Simulation summary

formula; space group; case; theory; remark; result
bare (001) surface of monoclinic HfO2; -; "O atom (bonded to C and Si; one of 2 alike) of intact adsorbed Si(OEt)4, surface coverage 0.95 nm⁻²"; HSE06 ΔSCF on r2SCAN+rVV10 geometries; "not checked against measurements; the surface is metastable, as it has a lower form; partly dissociated, with a bond stretched by over 18%; at best metastable, as a reacted form is lower"; core-level O 1s binding-energy shift (relative to O bonded to C and Si in gaseous Si(OEt)4) 0.09 eV
rearranged form of amorphous Al2O3 with OH, then modified (OH replaced by F: 3.6 per nm²); -; recoil ejection of AlF from the surface, kick along the outward normal to the group AlF as a whole with ligands that it shared with its neighbours, which has 4 Al-O and 1 F-Al bonds to the surface and whose Al lies 2.39 Å below the highest atom, 1.11 nm² cell at 0 K, one trajectory after a recoil of 28.56 eV; r2SCAN molecular dynamics; a learned potential made the glass; "magnetic moment within the AlF's atomic spheres (at 42.89 fs) 0.16 μB; magnetic moment within the AlF's atomic spheres (at 51.81 fs) 0.33 μB; magnetic moment within the AlF's atomic spheres (at 63.55 fs) 0.11 μB; magnetic moment within the AlF's atomic spheres (at 74.8 fs) 0.09 μB; magnetic moment within the AlF's atomic spheres (at 87.94 fs) 0.08 μB"
β-Ga2O3; C2/m; Zn on Ga's site next to interstitial Li, in its lowest form at each charge; DFT (r2SCAN); not checked against measurements; "relaxation volume (charge +1, Fermi level at the valence band top) 8.6 Å³; relaxation volume (charge +1, Fermi level at the conduction band bottom) 15.9 Å³"
YCoGe2; Cmcm; (001) top surface, current along [100], single crystal with fully diffuse surfaces; r2SCAN + a Boltzmann size-effect model; "not checked against measurements; its bulk resistivity comes from a calculation that missed its lab check"; "thin-film resistivity at 295 K (5 nm thick) 31.5 μΩ cm; thin-film resistivity at 295 K (10 nm thick) 24.1 μΩ cm; thin-film resistivity at 295 K (20 nm thick) 20.4 μΩ cm"
product complex (PC) for the ligand exchange SnCl2(g) + Al(C2H5)3(g) → Sn(C2H5)Cl(g) + Al(C2H5)2Cl(g); -; 2S+1 = 1; ωB97M-V//ωB97X-D3(BJ); not checked against measurements; enthalpy at 298 K relative to the separated reactants -151.5 kJ/mol
2×1-reconstructed Si0.5Ge0.5(100) surface, one Cl per dimer atom; -; etch step (*Ge)(*GeCl)(*Si)SiCl + H(g) → Si-H-Ge, with the radical bridging the two atoms whose bond has parted (H• breaking the Si-Ge back bond, from the Si side), cell area 1.22 nm²; RPBE//r2SCAN+rVV10; "not checked against measurements; one random arrangement of the alloy"; adsorption energy before reaction (negative if bound) 0.10 eV
O vacancy near the interface of HfO2/SiO2 on Si(001) (model 2); -; 3.7 Å into amorphous HfO2 from interface 3 (the second SiO2/HfO2 interface), site bonded to 3 Hf; hybrid DFT (HSE06); "one site in one model; one charge is only metastable; a lower structure may be missing; this method missed its lab check; includes rebonding"; mass-weighted displacement ΔQ between the charge states (+2/+1) 10.5 amu^½ Å
(0001)-oriented AlN with three-quarters of a monolayer of fluorine atoms, referenced to the topmost aluminum layer; -; "surface Al atom (bonded to F and 3 N; 1.7 Å below the adsorbate-free surface's top heavy atom) beside intact adsorbed InMe3, surface coverage 1.00 nm⁻²"; r2SCAN on r2SCAN+rVV10 geometries; "the slab has an unscreened polarization field; partly dissociated, with a bond stretched by over 18%; at best metastable, as a reacted form is lower; a bond of the surface opens"; "Bader charge of Al (ground state) 2.43 e; Bader charge of Al (with the core hole, counting its charge) 2.78 e"
surface reaction Mo(NH)I(ads) → Mo(HI)N(ads) on Mo/N-terminated β-Mo2N(001); -; -; harmonic transition-state theory on optB88-vdW//rev-vdW-DF2; "the same calculation in rev-vdW-DF2 missed its lab check on barriers; a lower path, on which other bonds change too, may exist"; log10 of the backward rate constant in s⁻¹ (300 °C) 6.1
AgCl (100) surface; -; reaction Ag* + Cl* + C2H6(g) → Ag vacancy + Ag(C2H5)(g) + HCl(g) at a top Ag atom (originally bonded to 4 Cl), cell area 1.81 nm²; HSE06-D3(BJ)//r2SCAN+rVV10; "r2SCAN+rVV10 missed its lab check on which materials etch; the whole slab distorted, so it may not be the real surface"; overall reaction energy per atom removed 4.48 eV
aqueous Ge–N bond cleavage by HF and H3O⁺ in the GeF3-NH2 cluster model of an oxidized germanium nitride surface; -; 3 more waters included explicitly, 1 mol dm⁻³ etchant with its components already associated, proceeds associatively; ωB97M-V/C-PCM//B3LYP-D4; this method missed its lab check; "Gibbs energy of the fourth transition state relative to the separated reactants (Ge-N breaks and H transfer, 25 °C) 19.4 kJ/mol; Gibbs energy of the product complex relative to the separated reactants (25 °C) -124.4 kJ/mol"
an O vacancy with added Cl near the interface of amorphous La2O3 on amorphous SiO2; -; 1.8 Å into the amorphous La2O3 from interface 1; HISS; "one site in one model; a nearby site is lower; a lower state of another sort isn't counted; includes a wider rearrangement of the stack; not checked against measurements"; binding energy (positive if bound) relative to a free Cl atom (charge +1 before and after) 5.70 eV
the reaction SiH(CH3)3* → Si(CH3)3* + H* on Mo(110) precovered with 8.0 Cl per nm²; -; 1.12 nm² cell; optB88-vdW//rev-vdW-DF2; "the same calculation in rev-vdW-DF2 missed its lab check on clean surfaces' barriers; the layer rearranges into a higher form than its reference, and a lower one may exist; the clean surface's value is doubtful"; energy of the transition state less that on the clean surface, both relative to the gas 0.56 eV
(111) face of bare gold; -; ordered monolayer of the phosphonic acid C18H39O3P (R-PO(OH)2 → RPO3* + H2, R = octadecyl), molecules packed at 3.92 per nm², 2 to a cell; rev-vdW-DF2; "this kind of calculation missed its lab check; without the herringbone reconstruction"; monolayer thickness (from the uncoated surface's top atom to the molecules', not counting H) 19.5 Å
hydroxylated monoclinic ZrO2(-111), with 4.5 bridging OH per nm²; -; "surface Zr atom (bonded to 6 O, and to C of the adsorbate; 1.2 Å below the adsorbate-free surface's top heavy atom) beside intact adsorbed MgCp2, coverage 0.75 per nm²"; r2SCAN ΔSCF on r2SCAN+rVV10 geometries; "its lab check passed, but had no case like this; partly dissociated, with a bond stretched by over 18%; its calibration, in a metal, may not carry over; a bond of the surface opens; less sure, as electrons probably drifted into a level that the hole pulls down; less sure for a transition metal in a compound"; core-level Zr 3d5/2 binding energy (from the vacuum level of the adsorbate-free surface, calibrated to one measured line) 186.20 eV
cubic In2O3; -; Br_O, charge +2, spin 1/2, about C1 symmetry, nucleus: In with 4 O at 2.05 to 2.13 Å and 1 Br at 2.48 Å, 2.54 Å from the atom with the most spin; hybrid DFT (HSE06); the isotropic part lacks core polarization; "principal ¹¹⁵In hyperfine value (smallest in size) -11.5 MHz; principal ¹¹⁵In hyperfine value (middle in size) -15.9 MHz; principal ¹¹⁵In hyperfine value (largest in size) -20.5 MHz"